DFT results

We ran DFT (PBEsol) on the band of the Mo-C stretch of C bonded to Mo and O (mixed with the skeletal bend at C bonded to Mo and O; the higher in wavenumber of 2 such; one mode per cell) at the reacting site after the step Mo(CO)6 → Mo(CO)5* + CO on (101) surface of α-cristobalite SiO2 with 4.9 Q³ silanols/nm² (1.6 nm² supercell) (remark: not checked against measurements; the product may have lower forms; rough, from few k-points) and found that its total in-plane IR intensity per cell (both components added) is 8.9 km/mol. We ran r²SCAN on HSE06 geometries on the O-Al pair (O_{i}–Al_{Ga}) in monoclinic IGZO (InGaZnO4) (space group P2/m) (Ga and Zn ordered in rows, charge +1, spin 1/2, about Cs symmetry, nucleus: In with 6 O at 2.13 to 2.36 Å, 2.36 Å from the atom with the most spin) (remark: the isotropic part lacks core polarization) and found that its A_iso(¹¹⁵In) is -16.8 MHz and its b(¹¹⁵In) (A∥ = a + 2b) is -0.76 MHz. We ran hybrid DFT (HSE06) on diffusion of the Y_{La}-V_{La} complex in A-type lanthana (path: the lowest for long-range travel within one plane, charge -3) (remark: a rival form or path lies close; an unconfirmed saddle; not checked against measurements) and found that its migration volume ΔVm = ∂Em/∂P is 8.0 Å3, its strain derivative of the migration barrier for biaxial strain in the (001) plane (tensile positive) is 51 meV/%, its minimum strain derivative of the migration barrier over orientations, uniaxial stress along [100] (tensile strain positive) is -21 meV/% and its largest (most positive) strain coefficient of the migration energy among orientations, under uniaxial tension along [100] is 23 meV/%. When the initial uptake of tetrakis(ethylmethylamido)hafnium after the inhibitor bis(dimethylamino)dimethylsilane (100 Pa; a full layer wherever it stays) on bare W(110) versus amorphous Si3N4 with 4.3 NH2 and 4.3 NH per nm² (precursor at 10 Pa) is calculated with transition-state theory on optB88-vdW//r²SCAN+rVV10 (no better than guessing on published processes) (remark: r2SCAN+rVV10 missed its lab check on sticking probabilities; first steps on ideal surfaces, not a film's selectivity; one patch of a glass that a learned potential made; the slab has a lower form; this approach missed its lab check on selectivity; uptake on W(110) may be too high), the log10 of the relative uptake rate on W(110) versus Si3N4 at 150 °C is -19.0, the log10 of the relative uptake rate on W(110) versus Si3N4 at 250 °C is -17.3 and the log10 of the relative uptake rate on W(110) versus Si3N4 at 350 °C is -15.1. When an In atom (bonded to 3 C, and to Si of the surface) of intact adsorbed InMe3 on bare Si(100), with buckled dimers (p(2×2)) (coverage 0.85 per nm²) is calculated with r²SCAN on r²SCAN+rVV10 geometries (remark: at best metastable, as a reacted form is lower), the In Bader charge (ground state) is 1.11 e, the Bader charge of In with the core hole (hole charge included) is 1.39 e and the gain in QTAIM electron population of the adsorbate due to the core hole (exaggerates the charge transfer) is 0.33. When an O atom (bonded to 1 Ga and 3 Zn; 3.73 Å from the defect) at interstitial H (charge -1; as a hydroxyl; nearest metals Zn at 2.4 Å, Ga at 2.4 Å, Zn at 2.4 Å, Zn at 2.7 Å and Zn at 2.7 Å) in amorphous Ga-Zn mixed oxide with a molar Ga-to-Zn ratio of 1:2 is calculated with DFT (r2SCAN) (remark: such values missed their lab check; a learned potential made the glass; metals trap two of the electrons, and in HSE06 such forms are almost never as stable as charge +1; the sign means little, as η is near 1), the ¹⁷O C_Q is -2.53 MHz and the EFG tensor asymmetry is 0.96. We ran transition-state theory on r²SCAN+rVV10 on tricarbonyl(trimethylenemethane)ruthenium adsorbed on a full inhibitor layer of (dimethylamino)trimethylsilane (bound by SiMe3(NMe2) + H* → SiC3H9* + C2H7N; 3.9 per nm²), less one molecule per cell, on non-crystalline Ta2O5 with 4.7 surface OH groups per square nanometer (supercell area 1.27 nm², p_gas = 10 Pa) (remark: not checked against measurements; one patch of a glass that a learned potential made; the slab has a lower form; with estimated vibrations) and found that its log10 of the fractional coverage of physisorbed or chemisorbed intact molecules in equilibrium with the gas at 250 °C, not counting reactions is -9.8. We ran r²SCAN+rVV10 on the reaction Ru(EtCp)* + H2 → RuH* + EtCpH on amorphous Al2O3 with 7.2 OH per nm², carrying the product of O-H* + Ru(EtCp)2 → O-Ru(EtCp)* + EtCpH (1.11 nm² cell) (remark: a structure isn't fully relaxed; one patch of a glass that a learned potential made; the reference surface relaxed to a lower form; the slab has a lower form) and found that its dTS(H–C) of the bond formed in the reaction is 1.11 Å, its dTS(Ru–H) of the bond formed in the reaction is 1.55 Å, its transition-state distance of the cleaved H-H bond is 2.63 Å and its lower limit of the transition-state imaginary frequency is 105 cm⁻¹. When initially clean GaN(10-10) with 4.1 nm⁻² of N replaced, each by 3 Cl (surface unit cell of 0.99 nm²) is calculated with rev-vdW-DF2//r²SCAN+rVV10 (remark: a rebuilt layer, which a real surface needn't reach), the E_vac(modified) − E_vac(unmodified), each relative to the potential deep in the slab is 1.41 eV. When a slab model of the monoclinic HfO2 (111) surface (P21/c, free-standing, 5 cation layers) (substitutional NH on O sites, 2 per side per 49 Å² cell) is calculated with one-shot HSE06 on r²SCAN+rVV10 orbitals and geometries (remark: not checked against measurements), the surface energy σ (mean of both faces, relative to the crystal and free NH3 and H2O at 0 K) is 1.94 J/m^2, the energy above the monoclinic bulk (space group P21/c), with NH3 and H2O referenced to the free molecules at 0 K is 588.6 meV per cation and the ΔE_rxn of the bare slab with NH3, evolving H2O, per O exchanged for NH (negative if exothermic) is 0.895 eV. When the etch step *RuO + *O → RuO2(g) (the Ru is an adatom, and takes O from the terrace) on Ru(0001) with 1.0 O per nm² on its terrace (1.01 nm² cell) is calculated with r²SCAN+rVV10 (remark: a structure isn't fully relaxed; the saddle may be that of another motion), the r(Ru-O) at the TS, bond formed is 2.42 Å, the Ru–O separation at the saddle point (shortest of 3 bonds broken in the reaction) is 2.01 Å, the Ru–O separation at the saddle point (longest of 3 bonds broken in the reaction) is 2.16 Å and the lower bound on the magnitude of the transition-state imaginary frequency is 100 cm⁻¹. When Ag on Zn's site next to interstitial H in wurtzite ZnO (space group P63mc) (charge 0, Cs symmetry, atom: the defect's H, with 1 O and 1 Ag as neighbours) is calculated with DFT (r2SCAN), the valence angle ∠(O–H–Ag) is 172 °.